Simulation summary

Within HSE06, a N_O-Y_Ti pair in anatase titanium(IV) oxide (charge -1, spin 1/2, about C2v symmetry, nucleus: Ti with 5 O at 1.92 to 1.99 Å and 1 N at 1.97 Å, 1.97 Å from the atom with the most spin, mean of 2 alike) (remark: this charge is never the stable one) is found to have a principal ⁴⁷Ti hyperfine value (smallest in size) of 4.18 MHz, a principal ⁴⁷Ti hyperfine value (middle in size) of 4.97 MHz, a principal ⁴⁷Ti hyperfine value (largest in size) of 5.28 MHz and a core-polarization part of the isotropic ⁴⁷Ti hyperfine coupling of -1.62 MHz.